According to r2SCAN+DMFT at 600 K with no U on the anions, columbite-type nickel(II) metavanadate (space group Pbcn, orthorhombic) has an E(α = 5 μm⁻¹) in DMFT (insulator) of 2.3 eV, a DMFT-calculated solar absorptivity at a film thickness of 200 nm of 24 %, an α(633 nm) from DMFT of 0.0 per μm, a DMFT-calculated reflectivity R at λ = 633 nm of 25 % and a paramagnetic band gap in the DMFT optical calculation of 2.2 eV.

According to r2SCAN+DMFT at 600 K with no U on the anions, Ge2V2O7 (space group C2/c, monoclinic) has an E(α = 5 μm⁻¹) in DMFT (insulator) of 2.0 eV, a DMFT solar absorptance of an insulating film 200 nm thick of 40 %, an α(633 nm) from DMFT of 4.9 per μm, a DMFT-calculated reflectivity R at λ = 633 nm of 13 % and a paramagnetic band gap in the DMFT optical calculation of 1.3 eV.

According to r2SCAN+DMFT at 600 K with no U on the anions, CaV4O9 (space group P4/n) has an E(α = 5 μm⁻¹) in DMFT (insulator) of 1.7 eV, a DMFT solar absorptance of an insulating film 200 nm thick of 38 %, an α(633 nm) from DMFT of 4.4 per μm, a DMFT-calculated reflectivity R at λ = 633 nm of 14 % and a paramagnetic band gap in the DMFT optical calculation of 1.4 eV.

At the r2SCAN+DMFT at 600 K with no U on the anions level, La5V2O12 (space group C2) shows an E(α = 5 μm⁻¹) in DMFT (insulator) of 3.2 eV, a DMFT-calculated solar absorptivity at a film thickness of 200 nm of 13 %, an α(633 nm) from DMFT of 0.1 per μm and a DMFT-calculated reflectivity R at λ = 633 nm of 15 %.

At the r2SCAN+DMFT at 600 K with no U on the anions level, Cr3BO6 (space group Pnma) shows an E(α = 5 μm⁻¹) in DMFT (insulator) of 2.2 eV, a DMFT solar absorptance of an insulating film 200 nm thick of 30 %, an α(633 nm) from DMFT of 2.7 per μm, a DMFT-calculated reflectivity R at λ = 633 nm of 19 % and a paramagnetic band gap in the DMFT optical calculation of 1.9 eV.

At the PBEsol+DMFT at 600 K with no U on the anions level, FeVO4 (space group Cmcm) shows an E(α = 5 μm⁻¹) in DMFT (insulator) of 2.4 eV, an α(633 nm) from DMFT of 0.0 per μm, a DMFT-calculated reflectivity R at λ = 633 nm of 18 %, a paramagnetic band gap in the DMFT optical calculation of 2.3 eV and a DMFT-calculated solar absorptivity at a film thickness of 200 nm of 20 %. Measurements on FeVO4 (phase I, P-1) find a band gap of 2.1 eV.

At the r2SCAN+DMFT at 600 K with no U on the anions level, Pb2TiVO6 (space group Pmm2, orthorhombic) shows an E(α = 5 μm⁻¹) in DMFT (insulator) of 1.7 eV, a DMFT solar absorptance of an insulating film 200 nm thick of 31 %, an α(633 nm) from DMFT of 2.7 per μm and a DMFT-calculated reflectivity R at λ = 633 nm of 18 %.

At the PBEsol+DMFT at 600 K with no U on the anions level, Fe9O10 (space group P-1, triclinic) (remark: with a gap that is probably too wide) shows an E(α = 5 μm⁻¹) in DMFT (insulator) of 3.5 eV, an α(633 nm) from DMFT of 0.0 per μm, a DMFT-calculated reflectivity R at λ = 633 nm of 12 % and a DMFT-calculated solar absorptivity at a film thickness of 200 nm of 5 %.

According to r2SCAN+DMFT at 600 K with no U on the anions, Nb6V3O11 (space group C2, monoclinic) has an E(α = 5 μm⁻¹) in DMFT (insulator) of 1.4 eV, a DMFT solar absorptance of an insulating film 200 nm thick of 73 %, an α(633 nm) from DMFT of 21.3 per μm and a DMFT-calculated reflectivity R at λ = 633 nm of 38 %.

At the r2SCAN+DMFT at 600 K with no U on the anions level, VWO4 (space group C2/m) shows an E(α = 5 μm⁻¹) in DMFT (insulator) of 1.3 eV, a DMFT solar absorptance of an insulating film 200 nm thick of 74 %, an α(633 nm) from DMFT of 13.4 per μm and a DMFT-calculated reflectivity R at λ = 633 nm of 21 %.

According to r2SCAN+DMFT at 600 K with no U on the anions, PbVO3 (space group Pnma, orthorhombic) has an E(α = 5 μm⁻¹) in DMFT (insulator) of 3.3 eV, a DMFT solar absorptance of an insulating film 200 nm thick of 43 %, an α(633 nm) from DMFT of 3.8 per μm and a DMFT-calculated reflectivity R at λ = 633 nm of 16 %.